* Bi₂O₂S (Pnnm, #58), O monovacancy (V_O), growth conditions most conducive to defect formation: r²SCAN with HSE06 band edges (remark: further charges may be stable) formation energy with Fermi level at valence band top (charge +2) -1.85 eV, formation energy with Fermi level at valence band top (charge 0) 1.05 eV